SevenNet-l3i5 (machine-learned potential) run on AlGa2InO6 in Cm, +1% [010] uniaxial strain finished: volume per atom = 11.5 Å^3/atom
PBEsol run on Mg4S2SeTe in Imma, Imma order with 62% unlike pairs finished: volume per atom = 20.2 Å^3/atom
r2SCAN run on Cd2SeTe in Cm finished: volume per atom = 25.9 Å^3/atom
rigid-ion Morse (force field) run on GeSi2O6 in C222, at 6 gigapascals finished: volume per atom = 14.3 Å^3/atom
PBE run on Li3SbTe4 in Fmm2 finished: volume per atom = 32.8 Å^3/atom
PBE run on AlScN2 in C2/m finished: volume per atom = 10.1 Å^3/atom
PET-MAD-S 1.6 (machine-learned potential) run on BiHgO2 in P4mm, at 2 gigapascals finished: volume per atom = 17.4 Å^3/atom
PBEsol run on Hg2AsBr in P3m1 (remark: doubtful) finished: volume per atom = 31.4 Å^3/atom
MACE-MPA-0 (machine-learned potential) run on Zr2Hf3N5 in I4/mmm finished: volume per atom = 11.9 Å^3/atom
LDA run on Ge3Sb2Se3Te3 in C2/m finished: volume per atom = 26.1 Å^3/atom
PBEsol run on Co2VGe in Fm-3m, at 4 gigapascals finished: volume per atom = 11.3 Å^3/atom
MACE-MPA-0 (machine-learned potential) run on Zr2HfGeSe8 in Pmm2 finished: volume per atom = 30.3 Å^3/atom
PET-OMAD-S (machine-learned potential) run on RuPdTi2Si4 in Pm, at 3 gigapascals finished: volume per atom = 13.8 Å^3/atom
PBEsol run on W2SiGe in C2/m (remark: doubtful: it relaxed to a cell whose proportions differ from the given one's by over 8%) finished: volume per atom = 14.8 Å^3/atom
PBE+U run on Cr2BaF10 in Fmm2 finished: volume per atom = 16.9 Å^3/atom
PBEsol run on CrMo2N3 in R32 finished: volume per atom = 9.2 Å^3/atom